DFT results

formula	symmetry	method	result
K3ScS3	C2/m	r2SCAN+rVV10	electrons per atom (filled shells, K 3p) 6.0; band centre from the valence band top (filled shells, K 3p) -12.82 eV; electrons per atom (filled shells, Sc 3d) 1.7; electrons per atom (filled shells, S 3p) 5.1; band centre from the valence band top (filled shells, S 3p) -0.93 eV
Cu₂F₉Rb₃Zn	C2	r2SCAN+U	energy above hull 14 meV/atom; density 4.92 g/cm³
C₁₅H₁₅ClCuN₃	Cmc2₁	r2SCAN+rVV10	formation energy -0.04 eV per atom
InPt₂Zr₂	P4/mbm	r²SCAN	interband ε2 (3 eV) 16; interband ε2 (5 eV) 11